When a Br atom (bonded to Hf, and to 3 Ru of the surface; one of 2 alike) of intact adsorbed HfBr4 on bare Ru(0001) surface (areal coverage of 0.99 per square nanometer) is calculated with PBEsol ΔSCF on r²SCAN+rVV10 geometries (remark: its lab check passed, but had no case like this), the Br 3d5/2 binding energy (referenced to the Fermi level, calibrated to one measured line) is 69.74 eV. When a Br atom (bonded to Ti; accepting an H bond from O; one of 4 alike) of intact adsorbed TiBr4 on hydroxylated α-Al2O3(0001) surface with 15.3 bridging OH groups per nm² (areal coverage of 0.73 per square nanometer) is calculated with r²SCAN ΔSCF on r²SCAN+rVV10 geometries (remark: its lab check passed, but had no case like this), the Br 3d5/2 XPS binding energy referred to the vacuum level of the surface before adsorption and calibrated to a single measured peak is 72.34 eV. When a Br atom (bonded to Br) of intact adsorbed Br2 on Ir(111)-(2×2) with 0.25 ML of O in fcc sites (areal coverage of 0.98 per square nanometer) is calculated with PBEsol ΔSCF on r²SCAN+rVV10 geometries (remark: at best metastable, as a reacted form is lower), the Br 3d5/2 binding energy (referenced to the Fermi level, calibrated to one measured line) is 66.96 eV. We ran PBEsol ΔSCF on r²SCAN+rVV10 geometries on a Br atom (bonded to Si of the surface) of reacted HBr (split into Br (on Si) and H (on Si)) on bare Pnma-NiSi(010) (shortest cell edge along b) (areal coverage of 0.89 per square nanometer) (remark: its lab check passed, but had no case like this; the thin slab distorts; the surface is metastable, as it has a lower form; other products may be lower) and found that its Br 3d5/2 binding energy (referenced to the Fermi level, calibrated to one measured line) is 68.84 eV. When a Br atom (bonded to Hf; one of 4 alike) of intact adsorbed HfBr4 on Si(100)(2×1) with 0.5 ML OH and 0.5 ML H paired on each dimer, with OH confined to one side of the row (areal coverage of 0.85 per square nanometer) is calculated with r²SCAN ΔSCF on r²SCAN+rVV10 geometries (remark: its lab check passed, but had no case like this), the Br 3d5/2 XPS binding energy referred to the vacuum level of the surface before adsorption and calibrated to a single measured peak is 74.05 eV. When a Br atom (bonded to 3 Rh of the surface) of adsorbed atomic Br on bare Rh(111) surface (areal coverage of 1.01 per square nanometer) is calculated with PBEsol ΔSCF on r²SCAN+rVV10 geometries, the Br 3d5/2 binding energy (referenced to the Fermi level, calibrated to one measured line) is 69.20 eV.